DFT results

We ran r2SCAN meta-GGA on Co-site Mn in intermetallic CoV [Pm-3m] (1 in 16) (remark: doubtful) and found that its energy of substitution is 0.17 eV.
When O-site N (site 1 of 2) in potassium zinc oxide K2Zn3O4 [C2/c] (1 in 16) is calculated with DFT-LDA (remark: doubtful: it includes the strain energy of another functional's geometry), the energy of substitution is 4.55 eV.
We ran r2SCAN meta-GGA on Bi-site Mo (6-fold site) in β-bismuth niobate (1 in 4) and found that its energy of substitution is -0.14 eV.
When Ca-site Zr (12-fold site) in Ca3Pd9B2Sn [P-3m1] (1 in 6) is calculated with GGA-PBEsol, the energy of substitution is -0.25 eV.
We ran r2SCAN+SOC on Sn-site Ge in intermetallic Cu3Sn2Bi [P63/mmc] (1 in 12) and found that its energy of substitution is 0.40 eV.
We ran HSE06 hybrid DFT on Ge-site Ru in chalcopyrite cadmium germanium arsenide [I-42d] (1 in 8) (remark: doubtful: it includes the strain energy of another functional's geometry) and found that its energy of substitution is 0.93 eV.
When vanadium-site Cr in intermetallic Ta2V3Mo [R-3m] (1 in 12) is calculated with HSE06 hybrid DFT, the energy of substitution is 1.13 eV.
When Al-site In in intermetallic YCuAl [P31m] (1 in 9) is calculated with GGA-PBEsol, the energy of substitution is 0.07 eV.
We ran r2SCAN+rVV10 on Si-site Nb (site 1 of 2) in two-layer pseudowollastonite (calcium metasilicate) (1 in 6) and found that its energy of substitution is 3.14 eV.
We ran GGA-PBEsol on As substituting for Te (site 2 of 2) in Ge6SSe3Te2 [P1] (1 in 8) and found that its energy of substitution is 0.49 eV.
When Co-site Ir in intermetallic FeCoNiAl [F-43m] (1 in 8) is calculated with vdW-DF-cx (remark: doubtful: it includes the strain energy of another functional's geometry), the energy of substitution is -0.25 eV.
When B-site N in magnesium titanium iridium boride Mg2TiIr5B2 [P4/mbm] (1 in 8) is calculated with GGA-PBEsol, the energy of substitution is 3.43 eV.
When Bi substituting for Te (site 2 of 3) in WMo3Se5Te3 [Pm] (1 in 6) is calculated with optB88-vdW (remark: doubtful: it includes the strain energy of another functional's geometry), the energy of substitution is 1.37 eV.
We ran HSE06 hybrid DFT on Ga-site Al in GaGeO3 [P-31m] (1 in 6) (remark: doubtful: it includes the strain energy of another functional's geometry) and found that its energy of substitution is -3.13 eV.
When Ga-site Zn (next to 4 As) in GaAlAsSb [R3m] (1 in 8) is calculated with SevenNet-l3i5 (machine-learned potential), the energy of substitution is 0.11 eV.
When Ir-site Pt in intermetallic Ti4IrAu [P4/mmm] (1 in 4) is calculated with AM05 (remark: doubtful: it includes the strain energy of another functional's geometry), the energy of substitution is 0.12 eV.
When Cu-site Pd (next to 8 Al, 5 Cu and 1 Ir) in intermetallic IrCo4Cu3Al8 [Pmm2] (1 in 6) is calculated with DFT-LDA (remark: doubtful: it includes the strain energy of another functional's geometry), the energy of substitution is -1.37 eV.
When Cu substituting for Co in Co2ZnGe [P4/mmm] (1 in 16) is calculated with MACE-MPA-0 (machine-learned potential), the energy of substitution is 0.51 eV.
When Au-site Zn (site 1 of 3) in gold tin antimonide AuSnSb [R3] (1 in 12) is calculated with r2SCAN-L (remark: doubtful: it includes the strain energy of another functional's geometry), the energy of substitution is 0.11 eV.
We ran r2SCAN meta-GGA on Pb-site Ga (site 2 of 4) in lead cadmium tin telluride Pb4Cd2SnTe7 [Cm] (1 in 12) and found that its energy of substitution is 0.90 eV.
When Mo-site Zn in wolframite-type magnesium molybdate (1 in 4) is calculated with r2SCAN+D3(BJ) (remark: doubtful: it includes the strain energy of another functional's geometry), the energy of substitution is 10.05 eV.
We ran r2SCAN+rVV10 on O-site N (site 6 of 7) in lead zirconium oxide PbZr3O7 [P21/m] (1 in 28) (remark: doubtful: it includes the strain energy of another functional's geometry) and found that its energy of substitution is 5.51 eV.
We ran SOGGA on Mg-site Sb in Mg2Cd3STe4 [Cm] (1 in 6) (remark: doubtful: it includes the strain energy of another functional's geometry) and found that its energy of substitution is 3.10 eV.
When Bi-site Mg (12-fold site) in intermetallic In5Sn2Bi5 [C2/m] (1 in 15) is calculated with PET-OMAD-S (machine-learned potential), the energy of substitution is -0.10 eV.
When N-site P (4-fold site) in lanthanum zirconium tantalum nitride LaZrTaN3 [P21/m] (1 in 12) is calculated with GGA-PBEsol, the energy of substitution is 2.47 eV.
We ran GGA-PBEsol on Cu-site As in wurtzite-stannite Cu2CdSiS4 (1 in 8) and found that its energy of substitution is 2.56 eV.
When O-site Br (6-fold site) in cesium sodium titanium oxide CsNaTiO3 [Cmcm] (1 in 24) is calculated with r2SCAN+rVV10 (remark: doubtful: it relaxed to a cell whose proportions differ from the given one's by over 8%), the energy of substitution is 3.96 eV.
We ran r2SCAN+rVV10 on Pt-site Pb in calcium platinum oxide CaPt2O4 [P42/mmc] (1 in 8) and found that its energy of substitution is 0.08 eV.
When Zr-site Sc in intermetallic ZrRuNiIn [F-43m] (1 in 8) is calculated with GGA-PBEsol, the energy of substitution is -0.10 eV.
We ran r2SCAN meta-GGA on Ca-site Cd in CaPtSiGe2 [I4mm] (1 in 5) and found that its energy of substitution is 3.32 eV.
When Cr-site Sb in intermetallic WCrMn4 [F-43m] (1 in 4) is calculated with HSE06 hybrid DFT (remark: doubtful: it includes the strain energy of another functional's geometry), the energy of substitution is -0.56 eV.
We ran r2SCAN meta-GGA on Mo-site Ga (site 2 of 2) in molybdenum vanadium selenide Mo3VSe8 [P-6m2] (1 in 9) (remark: doubtful: it includes the strain energy of another functional's geometry) and found that its energy of substitution is 3.89 eV.